First-principles data

[GFN1-xTB (tight binding)] ordered ZrSe2.5S0.5 in Pm, No. 6 (remark: without LO-TO splitting): top optical phonon = 361 cm⁻¹
[r2SCAN] CaLa2PbO6 in R-3: elastic Debye temperature = 356.0 K
[LDA] MoV2S4Se2 in P-6m2, No. 187 (remark: doubtful: it includes the strain energy of another functional's geometry): energy of formation = -1.0 eV per atom
[r2SCAN] AgInSn in P4mm, at 4 GPa (remark: doubtful: the k-mesh, or the interpolation on it, may be too coarse): lattice constant a = 3.152 Å, lattice constant c = 13.18 Å
[HSE06] Al3Sc4N7 in R3m, No. 160: calculated band gap = 1.4 eV
[LDA] InNiSr in Pnma, No. 62: density of states within about 0.4 eV of the Fermi level = 0.665 states/eV per atom
[PBEsol] InAg4Ba2Ge3 in P-4m2, No. 115: lowest optical phonon at the zone centre (negative if imaginary) = 45.42 cm⁻¹
[LDA] Cu4Si in I4/m, No. 87, +1% uniaxial deformation along [110], cell otherwise fixed: density of states within about 0.2 eV of the Fermi level = 0.255 states/eV per atom